amorphous InGaZnO₄ with a low mass density of 5.24 g cm⁻³, O atom (bonded to 2 Ga and 1 Zn; 2.51 Å from the defect) at interstitial H (charge -1; as a hydroxyl; nearest metals Ga at 2.5 Å, Ga at 2.7 Å, In at 2.7 Å, Ga at 3.3 Å and Zn at 3.3 Å); LAK on r2SCAN geometries (remark: such values missed their lab check; a learned potential made the glass; metals trap two of the electrons, and in HSE06 such forms are almost never as stable as charge +1; includes a lasting rearrangement of the glass); ¹⁷O NMR quadrupolar coupling parameter C_Q 5.99 MHz